{"compound": "amorphous carbon-doped silicon oxide (SiCOH) with a methyl/Si molar ratio of one third (represented by Si30C10O55H30)", "system": "reaction Si-O + HF → Si-F + H-O of one molecule with one Si-O bond, for a single site chosen for its low-energy product, bond length 1.63 Å, the Si under attack bound to 3 O and 1 C and the departing O to 2 Si at 151° to that bond", "method": "PBE0-D3(BJ) on r²SCAN+rVV10 geometries", "remark": "the same calculation in r2SCAN+rVV10 missed its lab check on reaction energies; the glass is a bond-switching model", "product-state energy with the free molecule plus empty glass as the zero of energy (negative = more stable) [eV]": -0.91}
{"compound": "bare Cu(111) slab", "system": "reaction [C6H3N3]H* + RuO4 → [C6H3N3]ORuO2(OH)* at a full inhibitor layer of benzotriazole (bound by benzotriazole → C6H4N3* + ½ H2; 4.7 per nm²), A = 1.48 nm² per cell", "method": "optB88-vdW//r²SCAN+rVV10", "remark": "not checked against measurements", "E(adsorbed products) − E(separated reactants) [eV]": -1.59}
{"compound": "Ni(NO)* ⟶ Ni* + NO* dissociation on the Si-terminated (111) facet of NiSi2", "method": "RPBE//rev-vdW-DF2", "remark": "this method puts whole depositions too far uphill; the surface itself rearranges", "reaction energy for separately adsorbed reactants and products [eV]": 0.15}
{"compound": "surface reaction CHCHCHC(CH)CHC(ads) + O(ads) → CCHCHC(CH)CHC(ads) + OH(ads) on Ru(0001)", "method": "optB88-vdW//rev-vdW-DF2", "remark": "not checked against measurements", "reaction energy for separately adsorbed reactants and products [eV]": 0.38}
{"compound": "Al(CH3)BrCl(ads) → Al(CH3)Cl(ads) + Br(ads) on Al-terminated γ-TiAl(110)", "method": "r²SCAN+rVV10//rev-vdW-DF2", "remark": "this method puts whole depositions too far uphill; the slab's lower magnetic state isn't used", "reaction energy for separately adsorbed reactants and products [eV]": 0.14}
{"compound": "the reaction Ti(N(CH3)2)* → Ti(CH3NCH2)* + H* on Al-terminated Al3Ti(110)", "method": "rev-vdW-DF2", "remark": "this method puts whole depositions too far uphill; the program warned about an electronic state", "reaction energy for separately adsorbed reactants and products [eV]": 0.07}
{"compound": "the reaction Al(N(CH3)2)(CH3)2* → Al(CH3)2* + N(CH3)2* on Al/Sc-terminated Al3Sc(111)", "method": "optB88-vdW//rev-vdW-DF2", "remark": "this method puts whole depositions too far uphill", "reaction energy for separately adsorbed reactants and products [eV]": 0.25}
{"compound": "the reaction BHOC(CH3)(CHC(CH3)(O))* → BOC(CH3)(CHC(CH3)(O))* + H* on Mo(321)", "method": "r²SCAN+rVV10//rev-vdW-DF2", "remark": "not checked against measurements", "reaction energy for separately adsorbed reactants and products [eV]": -0.24}
{"compound": "elementary step Co(PF3)* + * → Co* + PF3* on CoSi(100) (Co/Si termination)", "method": "rev-vdW-DF2", "remark": "this method puts whole depositions too far uphill", "reaction energy for separately adsorbed reactants and products [eV]": 0.03}
{"compound": "vitreous Si2N2O", "system": "reaction Si-N + H2O → Si-OH + H-N of one molecule with one Si-N bond, one site selected as typical, initial bond length 1.75 Å, attacked Si linked to 1 O and 3 N, leaving-group N to 3 Si at 87° and 134° to the bond being broken", "method": "PBE0-D3(BJ) on r²SCAN+rVV10 geometries", "remark": "the same calculation in r2SCAN+rVV10 missed its lab check on reaction energies; a learned potential made the glass; other bonds change too; the attacked bond doesn't fully break", "product-state energy with the free molecule plus empty glass as the zero of energy (negative = more stable) [eV]": 0.65}
{"compound": "α-cristobalite SiO2(101) at a hydroxyl coverage of 4.9 nm⁻² (one OH per silanol Si)", "system": "reaction O-SiH2(NHtBu)* + H → O-SiH(NHtBu)* + H2 (hydrogen abstraction by a radical; following O-H* + SiH2(NHtBu)2 → O-SiH2(NHtBu)* + tBuNH2; the grafted Si is bonded to one O of the surface), in-plane supercell area of 1.63 nm²", "method": "HSE06-D3(BJ)//r²SCAN+rVV10", "remark": "not checked against measurements", "E_rxn (non-interacting reactants to non-interacting products) [eV]": -0.53, "energy change on going from infinitely separated reactants to surface-bound products, before any desorb [eV]": -0.61, "desorption energy E_des of the gaseous product [eV]": 0.08}
{"compound": "amorphous Si3N4, surface groups: 4.3 NH2/nm² + 4.3 NH/nm²", "system": "reaction Mo(CO)6 → MoC6O6(NH2)* (in which the surface's Si-N bond parts, with what it took from the surface in brackets) at a full inhibitor layer of methanesulfonic acid (bound by MeSO3H + NH2* → CH3SO3* + NH3; 3.4 per nm²), A = 1.16 nm² per cell", "method": "rev-vdW-DF2//r²SCAN+rVV10", "remark": "not checked against measurements; its edge-sharing tetrahedra may be unusually reactive; one patch of a glass that a learned potential made; the slab has a lower form", "E(adsorbed products) − E(separated reactants) [eV]": 0.60}
{"compound": "H-terminated Si(100)-(2×1), one H per dimer atom", "system": "etch step H(g) → H (on the site's own Si), with the surface's Ge-Si parted (the first reaction of H• near the Si-Ge dimer bond of (*Ge)2(*GeH)SiH; Ge in place of three of the site's Si neighbours), surface area of 1.18 nm² per cell", "method": "RPBE//r²SCAN+rVV10", "remark": "not checked against measurements", "reaction energy referenced to the separated reactants [eV]": -1.07}
{"compound": "amorphous Ta2O5 with 4.7 OH per 100 Å² of surface", "system": "reaction Ru(tmm)(CO)3 → Ru(tmm)(CO)2* + CO (Ru(tmm)(CO)3 = tricarbonyl(trimethylenemethane)ruthenium) at a full inhibitor layer of acetic acid (bound by AcOH + OH* → C2H3O2* + H2O; 3.9 per nm²), A = 1.27 nm² per cell", "method": "rev-vdW-DF2//r²SCAN+rVV10", "remark": "not checked against measurements; one patch of a glass that a learned potential made; the reference layer relaxed to a lower form; the separated products may be too high; the slab has a lower form", "reaction energy to the fully separated products, referenced to the separated reactants [eV]": 0.84}
{"compound": "the reaction MoI2* → MoI* + I* on Mo/N-terminated β-Mo2N(001)", "method": "rev-vdW-DF2", "remark": "this method puts whole depositions too far uphill; the program warned about an electronic state", "reaction energy for separately adsorbed reactants and products [eV]": -0.14}
{"compound": "loss of one H atom from adsorbed CH3NHCH2CH to the Ni(111) surface, leaving CH3NHCH2C* and H*", "method": "r²SCAN+rVV10//rev-vdW-DF2", "remark": "not checked against measurements", "reaction energy for separately adsorbed reactants and products [eV]": -0.08}
{"compound": "loss of one H atom from adsorbed Ir(CH2CHCH2)(CO)3 to the Ir(211) surface, leaving Ir(CH2CCH2)(CO)3* and H*", "method": "r²SCAN+rVV10//rev-vdW-DF2", "remark": "this method puts whole depositions too far uphill", "reaction energy for separately adsorbed reactants and products [eV]": -1.20}
{"compound": "the reaction chd* → cyclo[CH2CHCHCHCHCH]* + H* on Rh(111)", "system": "chd: 1,3-cyclohexadiene", "method": "RPBE//rev-vdW-DF2", "remark": "not checked against measurements", "reaction energy for separately adsorbed reactants and products [eV]": -0.45}
{"compound": "bare W(110) slab", "system": "reaction HBpin → B(pin)* + H* (HBpin = pinacolborane), A = 1.13 nm² per cell", "method": "r²SCAN+rVV10", "remark": "not checked against measurements", "E(adsorbed products) − E(separated reactants) [eV]": -2.46}
{"compound": "cyclo[C(CH2CH3)(SiH2)CHCHCHCH]* to cyclo[C(CH2CH3)(SiH)CHCHCHCH]* + H* over Ni-terminated δ-Ni2Si(100) (axes b < a < c)", "method": "rev-vdW-DF2", "remark": "not checked against measurements", "reaction energy for separately adsorbed reactants and products [eV]": 0.03}
{"compound": "bare Pt(111)", "system": "reaction Hf(MeCp)2Me2 → Hf(MeCp)2Me* + Me* (Hf(MeCp)2Me2 = dimethylbis(methylcyclopentadienyl)hafnium), 1.07 nm² cell", "method": "optB88-vdW//r²SCAN+rVV10", "remark": "not checked against measurements; its electronic state is in doubt", "E(adsorbed products) − E(separated reactants) [eV]": -2.76}
{"compound": "(110)-oriented Si with an otherwise H-saturated surface", "system": "reaction Si2H5* + H* → SiH2* + SiH4(g) (elimination from an adsorbed fragment; the group's SiH3 leaves with the other site's H, and its Si atom bonds to that site) at two bonded surface atoms (Ge-Si2H5 and Ge-H), in-plane supercell area of 1.25 nm²", "method": "r²SCAN+rVV10", "remark": "not checked against measurements", "reaction energy ΔE with the products at infinite separation [eV]": 1.56, "reaction energy (to the adsorbed products, before desorption) [eV]": 1.39, "desorption energy E_des of the gaseous product [eV]": 0.17}
{"compound": "reaction SiH4* + Br* → SiH3* + HBr* on Si-terminated tetragonal WSi2(112)", "method": "RPBE//rev-vdW-DF2", "remark": "not checked against measurements", "reaction energy for separately adsorbed reactants and products [eV]": 0.70}
{"compound": "elementary step N2* → 2 N* on CoAl(110) with mixed Al/Co termination", "method": "RPBE//rev-vdW-DF2", "remark": "not checked against measurements", "reaction energy for separately adsorbed reactants and products [eV]": 0.11}